At the r2SCAN0 level, monoclinic GeSi8As7 (P2/m) shows a calculated minimum direct band gap of 2.08 eV, a mass per unit volume of 3.54 g/cc and an E_hull (compound itself excluded from the hull) of 31 meV atom⁻¹. According to HSE06 hybrid DFT, tetragonal BeGeS2Cl2 (I4_1/a) has a calculated minimum direct band gap of 4.12 eV.